AuTlTe2 (gold thallium telluride) (No. 119), -1.5% biaxial strain in the (001) plane by DFT (PBEsol) -> lattice constant a 3.696 Å, c lattice constant 16.50 Å, ρ_calc 9.671 g/cm3, avg. NN distance r_NN 2.862 Å, distance from gold to the closest atom in its first coordination shell 2.681 Å, maximum first-shell Au–neighbour separation r_max 2.681 Å
Ge1 Hf1 O8 Si1 Zr1 (No. 82), +1.6% biaxial strain in the (001) plane, other dimensions held by DFT (PBE) -> strain-induced change in total energy 9.159 meV per atom, average in-plane normal stress (+ tensile, − compressive) 8.545 GPa
LaVSe4 (lanthanum vanadium selenide) (No. 187) by DFT-LDA -> degree of spin polarisation around E_F 99.19 %, highest spin moment of any atom 1.840 Bohr magnetons
C1 N1 Zr2 (No. 123), -3% uniaxial strain along [001] by DFT (PBEsol) (remark: without LO-TO splitting) -> highest Γ-point phonon frequency 603 cm-1
Al3 As2 In3 Sb4 (No. 8), +1.5% uniaxial strain along [001] by DFT (PBE) -> lattice constant a 19.16 Å, b 4.437 Å, c lattice constant 9.043 Å, ρ_calc 4.731 g/cm3, avg. NN distance r_NN 2.672 Å, distance from aluminum to the closest atom in its first coordination shell 2.599 Å
PbTaNb2O6 (lead tantalum niobium oxide) (No. 38) by DFT (PBE) -> calculated E_gap 0.00 eV
CdI2-type hafnium disulfide by HSE06@PBE -> calculated min. direct gap 2.785 eV
bismuth telluride (Bi2Te3), freestanding sheet, +0.75% biaxial strain in its plane by r2SCAN meta-GGA -> strain-induced change in total energy 0.871 meV per atom, mean in-plane stress (σ_xx + σ_yy)/2 (negative in compression) 0.545 N/m
Ge1 Pt2 Si1 Ti2 (No. 31), -1% uniaxial strain along [010] by r2SCAN meta-GGA -> V/N 15.1 Å³ per atom
AgCuSn intermetallic (No. 139), +2.4% uniaxial strain along [110] by DFT (PBE) -> N(E) within ~0.2 eV of E_F 0.329 states/eV per atom, strain-induced change in total energy 1.937 meV per atom, uniaxial stress (tension positive) 1.309 GPa
MoRu2Al (Fm-3m) by optB88-vdW -> bulk modulus K 244 GPa
sinoite (disilicon dinitride oxide), +2.4% uniaxial strain along [100] by HSE06@PBE -> calculated E_gap 6.36 eV
ordered In0.75Al0.25N (No. 12) by DFT (PBEsol) -> V/N 11.6 Å³ per atom
InAl6Sb5As2 (Imm2) by DFT (PBEsol) -> m_h* (harmonic average over directions) 0.155 m_e
Mo1 Re1 S2 Se2 (No. 187), -0.8% biaxial strain in the (0001) plane by PBE+D3(BJ) -> lattice strain perpendicular to the (0001) planes 0.577 %
Li2MnF5 (lithium manganese fluoride) (No. 15), -1% uniaxial strain along [010] by DFT (PBEsol) (remark: not the ground state) -> highest spin moment of any atom 3.147 Bohr magnetons, strain-induced change in total energy 0.236 meV per atom, uniaxial stress (tension positive) -0.701 GPa